DFT results

α-cristobalite SiO2(101) with 4.9 single silanols per nm², band of the torsion of OH bonded to Si (mixed with the bend of OH bonded to Hf; the lower in wavenumber of 2 such; one mode per cell) at the reacting site before the step O-Hf(C5H5)(OH)2* + H2O → O-Hf(OH)3* + CpH (earlier: HfCp(NMe2)3 binds at O-H and loses NMe2 as HNMe2, then H2O replaces the grafted group's NMe2 with OH, releasing HNMe2 (twice)), 1.6 nm² cell by DFT-PBEsol (remark: not checked against measurements; less sure, as it couples to atoms that were held; rough, from few k-points) -> infrared intensity per cell, sum of the two in-plane polarizations 240 km/mol